At the HSE06 hybrid DFT level, helium interstitial migration in garnet YAG (Ia-3d) (charge state 0) shows a ΔEm ([1 -1 1] direction) of 1.02 eV. At the r2SCAN with HSE06 band edges level, P on Si's site in CeSiO4 (I41/amd) (remark: further charges may be stable; Its formation energy is below zero at every Fermi level, so either the crystal takes up this defect in bulk, or a competing phase that would limit it isn't listed) shows a ZPL energy for hole capture by the 0 charge state of 2.42 eV, a reorganisation energy λ for hole capture by a centre of charge 0 of 0.26 eV, a luminescence peak if a centre of charge 0 captures a hole radiatively of 2.16 eV and a luminescence band width at room temperature for capture of a hole by the defect with charge 0 of 0.27 eV. At the r2SCAN meta-GGA level, the (101) surface of Pt2AuAl (P4/mmm) (ending in half a plane of Au over Pt) shows a shift of the outer Au atoms toward the vacuum, relative to the slab midplane of -0.08 angstrom. According to r2SCAN meta-GGA, the neutral copper vacancy in tetragonal FeRh4CuIn2 (P4/mmm) (copper chemical potential at its upper limit) has an unrelaxed E_form of 1.52 eV and a change in net magnetisation of 0.3 μ_B. At the r2SCAN meta-GGA level, the (001) surface of Pt3Sb (I4/mmm) (ending in half a plane of Sb over 2 Pt) shows a WF of 4.86 eV. According to r2SCAN meta-GGA, the (001) face of tetragonal AgHg2GaS4 (I-42m) (outermost layer half a plane of Hg, subsurface 2 S) has a shift of the outer Hg atoms toward the vacuum, relative to the slab midplane of -1.19 angstrom. According to HSE06 hybrid DFT, a defect pair of lithium at an interstitial site and zirconium replacing hafnium in baddeleyite-type hafnia (remark: some electrons of Zr_Hf–Li_i(0) may be the host's own) has a binding energy Eb for Zr_Hf⁰ + Li_i⁰ → (Zr_Hf-Li_i)⁰ (positive = bound) of 0.28 eV. At the r2SCAN meta-GGA level, the (001) surface of Mg6Sn2Ge (Immm) (ending in Mg2Sn over Mg2Ge, from the bulk band edges) shows a CBM depth below vacuum of 3.71 eV. According to r2SCAN with HSE06 band edges, substitutional chromium in germanium (in the growth environment that most promotes this defect) (remark: further charges may be stable) has a defect formation energy E^f for a mid-gap Fermi level of 1.77 eV. At the r2SCAN meta-GGA level, the (001) face of T′-neodymium cuprate (I4/mmm) (outermost layer half a plane of CuO2, subsurface Nd) (remark: 4f levels left out) shows an occupied surface-state energy relative to the VBM of 0.15 eV and a mean of the two principal surface stresses (tension positive) of -1.1 N/m. At the r2SCAN with HSE06 band edges level, fluorine replacing oxygen in monoclinic Ag2Ti4O9 (C2/m) (crystallographic site 4i, (x, y, z) = (0.48, 0, 0.14)) (remark: further charges may be stable) shows a (1+/0) level relative to the valence band maximum of 2.60 eV and a (1+/0) level's depth below the conduction band minimum of 0.57 eV. At the HSE06 on a learned potential's paths level, V_Cd migration in cubic Cd8Te7Se (F-43m) (ion charge: 2, path: the easiest) shows a migration barrier Em of 0.93 eV.